Simulation summary

BH2(ads) on B-precovered Rh(211) with an B areal density of 10.3 × 10^14 cm⁻², slab cell with a surface area of 1.07 nm² by rev-vdW-DF2 (remark: this method missed its lab check on clean surfaces) -> formation energy (against BH3(g) and H2(g)) -2.32 eV, change in adsorption energy from the clean surface (positive if weaker) 0.27 eV
an O vacancy near the interface of SiO2 on the polar faces of Al0.25Ga0.75N, 5.6 Å into the amorphous SiO2 from interface 1, the metal face, (0001), of Al0.25Ga0.75N against SiO2, at a site bonded to 2 Si, Fermi level at the VBM of Al0.25Ga0.75N, against O2 molecules by HISS (remark: one site in one model; not checked against measurements) -> formation energy (charge 0) 6.82 eV
N adatom on Ir(111) at an hfac precoverage of 1.9×10¹⁴ cm⁻², 1.61 nm² cell, hfac: hexafluoroacetylacetonate by RPBE//rev-vdW-DF2 (remark: the same calculation in rev-vdW-DF2 missed its lab check on clean surfaces) -> formation energy (against NH3(g) and H2(g)) 1.06 eV
oxygen vacancy (V_O) in amorphous indium tin oxide with In:Sn = 9:1, site mean, EF set to the CBM, μ = ½E(O2) by HISS (remark: a learned potential made the glass; not checked against measurements) -> formation energy (charge +2) 2.73 eV
SiH3 adsorbed on Si-terminated TaSi2(10-12) precovered with 6.5 I per nm², slab cell with a surface area of 1.53 nm² by rev-vdW-DF2 (remark: this method missed its lab check on clean surfaces; the surface itself rearranges; the layer rearranges into a higher form than its reference, and a lower one may exist; an adsorbed state may be short-lived; the search may have missed a lower arrangement of the layer) -> formation energy (against SiH4(g) and H2(g)) 0.53 eV, change in adsorption energy from the clean surface (positive if weaker) 1.42 eV
CH3O(ads) on PF3-precovered Mo(110) with a PF3 areal density of 3.6 × 10^14 cm⁻², slab cell with a surface area of 1.12 nm² by RPBE//rev-vdW-DF2 (remark: the same calculation in rev-vdW-DF2 missed its lab check on clean surfaces) -> formation energy (against CH4(g), H2O(g) and H2(g)) 0.19 eV, change in adsorption energy from the clean surface (positive if weaker) -0.12 eV
HfCp2 adsorbed on Hf/N-terminated HfN(100) by r2SCAN+rVV10//rev-vdW-DF2 (remark: the same calculation in rev-vdW-DF2 missed its lab check) -> formation energy (against Hf(s), CH4(g) and H2(g)) 9.94 eV
Rh(cyclo[CCHCHCHCH]) adsorbed on Al/Rh-terminated RhAl(110) precovered with 2.0 Al(CH3) per nm², 1.01 nm² cell by RPBE//rev-vdW-DF2 (remark: the same calculation in rev-vdW-DF2 missed its lab check on clean surfaces; an adsorbed state may be short-lived) -> formation energy (against Rh(s), CH4(g) and H2(g)) 6.60 eV, change in adsorption energy from the clean surface (positive if weaker) -0.90 eV
C on Si's site near the interface of Al2O3 on 4H-SiC(0001), 1.0 Å into the 4H-SiC from interface 1, the Si face, (0001), of 4H-SiC against Al2O3, at a site bonded to 3 C + 1 O, Fermi level at the VBM of 4H-SiC, against graphite and Si by HSE06 hybrid DFT (remark: one site in one model; not checked against measurements) -> formation energy (charge +1) 4.39 eV
N-on-O substitutional defect near the amorphous Al2O3/amorphous InGa3Zn2O8 heterointerface, 1.1 Å into the amorphous InGa3Zn2O8 from interface 1, at a site bonded to 2 Ga + 1 In, Fermi level at the VBM of amorphous InGa3Zn2O8, against N2 molecules and O2 molecules by HSE06 hybrid DFT (remark: one site in one model; includes a wider rearrangement of the stack; not converged with the cell's size; not checked against measurements) -> formation energy (charge +3) -2.43 eV, formation energy (charge +2) -0.44 eV, formation energy (charge +1) 1.98 eV
cyclo[CCHCHCHCH] adsorbed on Ni-terminated δ-Ni2Si(100) (axes b < a < c) precovered with 15.3 Si per nm², slab cell with a surface area of 1.05 nm² by r2SCAN+rVV10//rev-vdW-DF2 (remark: the same calculation in rev-vdW-DF2 missed its lab check on clean surfaces) -> formation energy (against CH4(g) and H2(g)) 6.32 eV, change in adsorption energy from the clean surface (positive if weaker) 0.36 eV
single oxygen vacancy near the interface between (100)-oriented orthorhombic HfO2 and the amorphous Al2O3 beneath it, 2.8 Å into the orthorhombic HfO2 from interface 2, at a site bonded to 4 Hf, Fermi level at the VBM of orthorhombic HfO2, against O2 molecules by HSE06 hybrid DFT (remark: one site in one model; not checked against measurements) -> formation energy (charge +1) 2.46 eV, formation energy (charge 0) 6.17 eV, formation energy (charge -1) 11.51 eV, formation energy (charge -2) 17.10 eV
AlH(CH3) on Al/Co-terminated CoAl(110) in the presence of preadsorbed CH3 (6.6 × 10¹⁴ cm⁻²), slab cell with a surface area of 0.91 nm² by optB88-vdW//rev-vdW-DF2 (remark: the same calculation in rev-vdW-DF2 missed its lab check on clean surfaces; the layer rearranges into a higher form than its reference, and a lower one may exist) -> formation energy (against Al(s) and CH4(g)) -0.84 eV, change in adsorption energy from the clean surface (positive if weaker) 0.74 eV
F interstitial in amorphous In-Ga-Zn-O (In:Ga:Zn = 1:1:2), site where it relaxes to a fluoride ion in the -1 charge state, F coordinated to two In (2.19, 2.20 Å) and one Zn (2.27 Å), Fermi level at the CBM, referenced to ½F2 by HISS (remark: a learned potential made the glass; not checked against measurements; one site in one model) -> formation energy (charge -1) -3.99 eV
vacant oxygen site near the boundary between the HfO2 overlayer and gallium-terminated GaAs(001), 5.7 Å into the amorphous HfO2 from interface 2, the lower cation-terminated (001) face of GaAs against HfO2, at a site bonded to 3 Hf, Fermi level at the VBM of GaAs, against O2 molecules by r2SCAN meta-GGA (remark: one site in one model; not converged with the cell's size; not checked against measurements) -> formation energy (charge +1) 4.21 eV
Al(acac)I adsorbed on Al-terminated Ni2Al3(10-11), acac: acetylacetonate by r2SCAN+rVV10//rev-vdW-DF2 (remark: the same calculation in rev-vdW-DF2 missed its lab check) -> formation energy (against Al(s), CH4(g), H2O(g), HI(g) and H2(g)) 0.48 eV
RuO(cymene) adsorbed on Ru(10-11), cymene: p-cymene by r2SCAN+rVV10//rev-vdW-DF2 (remark: the same calculation in rev-vdW-DF2 missed its lab check; an adsorbate's ring lies on the surface, and has nearly left its metal) -> formation energy (against Ru(s), CH4(g), H2O(g) and H2(g)) 7.09 eV
CH2CHC adsorbed on Al/Cu-terminated θ-CuAl2 (101) slab by RPBE//rev-vdW-DF2 (remark: the same calculation in rev-vdW-DF2 missed its lab check) -> formation energy (against CH4(g) and H2(g)) 4.64 eV
SiBrI2–MoSi2(110) adsorption system (tetragonal substrate, molybdenum/silicon surface termination) by optB88-vdW//rev-vdW-DF2 (remark: the same calculation in rev-vdW-DF2 missed its lab check; some starts fell apart, so it may be short-lived) -> formation energy (against HBr(g), SiH4(g), HI(g) and H2(g)) -4.97 eV
interstitial H near the HfO2/Si(001) interface, 0.1 Å into the amorphous HfO2 from interface 2, the lower (001) face of Si against HfO2, bonded to 1 O at charge +1, bonded to 1 H at charge -1, Fermi level at the VBM of Si, against H2 molecules by r2SCAN meta-GGA (remark: one site in one model; the defect moves or rebonds away from this site; its depth differs with its charge; not checked against measurements) -> formation energy (charge -1) 0.97 eV
a Ga vacancy near the interface of pseudomorphic Al0.5Ga0.5N on GaN(0001), 1.0 Å into the Al0.5Ga0.5N from interface 2, the N face, (000-1), of GaN against Al0.5Ga0.5N, at a site bonded to 4 N, Fermi level at the VBM of GaN, against α-Ga by HSE06 hybrid DFT (remark: one site in one model; a broken-symmetry spin state; a hybrid's energy for a metal is a doubtful reference; not checked against measurements) -> formation energy (charge +1) 7.25 eV
MoBr adsorbed on Si-terminated Mo3Si(110) precovered with 8.9 O per nm², slab cell with a surface area of 1.35 nm² by optB88-vdW//rev-vdW-DF2 (remark: the same calculation in rev-vdW-DF2 missed its lab check on clean surfaces; the surface itself rearranges; the layer rearranges into a lower form than its reference) -> formation energy (against Mo(s), HBr(g) and H2(g)) -0.88 eV, change in adsorption energy from the clean surface (positive if weaker) 0.10 eV
O vacancy holding one H in amorphous In-Ti oxide (In:Ti = 5:1), site-averaged, EF at the CBM, relative to ½O2 and ½H2 by HSE06 hybrid DFT (remark: a learned potential made the glass; not checked against measurements; single trapped electrons weren't searched, and may be lower in hybrids; some of its traps are shallow in r2SCAN, and may ionise in a larger cell; at some sites another trap is over 1 eV lower) -> formation energy (charge -1) 4.54 eV
SiH3SiH2SiH2* on Ni/Si-terminated NiSi(111) with 1.9 EtCp/nm², slab cell with a surface area of 1.54 nm² by r2SCAN+rVV10//rev-vdW-DF2 (remark: the same calculation in rev-vdW-DF2 missed its lab check on clean surfaces) -> formation energy (against SiH4(g) and H2(g)) -1.10 eV
extra hydrogen atom in an interstitial position near the boundary between HfO2/SiO2 and the (001) face of Si0.5Ge0.5 strained to match silicon, 1.3 Å into the amorphous SiO2 from interface 1, the upper (001) face of Si0.5Ge0.5 against SiO2, bonded to 1 Si at charge +1, bonded to 1 Si at charge -1, Fermi level at the VBM of Si0.5Ge0.5, against H2 molecules by HISS (remark: one site in one model; its rebonding leaves an atom further out short of a bond; not checked against measurements) -> formation energy (charge 0) 1.01 eV
interstitially incorporated C close to where the SiO2 film meets the 4H-SiC(11-20) substrate, 0.7 Å into the amorphous SiO2 from interface 2, bonded to 1 C + 1 O at charge +2, bonded to 1 O + 2 Si at charge -2, Fermi level at the VBM of 4H-SiC, against graphite by HSE06 hybrid DFT (remark: one site in one model; includes a wider rearrangement of the stack; not checked against measurements) -> formation energy (charge +1) 1.14 eV, formation energy (charge 0) 1.48 eV, formation energy (charge -1) 4.59 eV
PH2* on Al-terminated NiAl(100) by RPBE//rev-vdW-DF2 (remark: the same calculation in rev-vdW-DF2 missed its lab check) -> formation energy (against PH3(g) and H2(g)) -1.19 eV
AlHCl at Al-terminated ZrAl3(110) (D0₂₃ phase) by RPBE//rev-vdW-DF2 (remark: the same calculation in rev-vdW-DF2 missed its lab check) -> formation energy (against Al(s) and HCl(g)) -1.55 eV
O vacancy holding one H in amorphous In-Sc oxide (In:Sc = 5:1), site-averaged, EF at the CBM, relative to ½O2 and ½H2 by HSE06 hybrid DFT (remark: a learned potential made the glass; not checked against measurements) -> formation energy (charge +1) 3.18 eV
near-interface V_As at the cation-terminated In0.5Ga0.5As(001)/Al2O3 interface, 2.0 Å into the In0.5Ga0.5As from interface 1, the upper cation-terminated (001) face of In0.5Ga0.5As against Al2O3, at a site bonded to 2 Ga + 2 In, Fermi level at the VBM of In0.5Ga0.5As, against grey As by r2SCAN meta-GGA (remark: one site in one model; not checked against measurements) -> formation energy (charge +3) 2.51 eV, formation energy (charge +2) 2.46 eV
SiH3SiH2 on Co/Si-terminated CoSi(100) in the presence of preadsorbed CH2CHCH2 (3.4 × 10¹⁴ cm⁻²), slab cell with a surface area of 1.17 nm² by r2SCAN+rVV10//rev-vdW-DF2 (remark: the same calculation in rev-vdW-DF2 missed its lab check on clean surfaces; the layer rearranges into a higher form than its reference, and a lower one may exist; the slab's lower magnetic state isn't used) -> formation energy (against SiH4(g) and H2(g)) -1.63 eV, change in adsorption energy from the clean surface (positive if weaker) 1.17 eV
amorphous gallium zinc oxide (Ga:Zn = 1:2 in atomic ratio) with interstitial fluorine, mean over 7 sites with 3 Zn around the defect's anion, Fermi level at the conduction band minimum, against ½F2 by HSE06 hybrid DFT (remark: a learned potential made the glass; not checked against measurements) -> formation energy (charge -1) -3.73 eV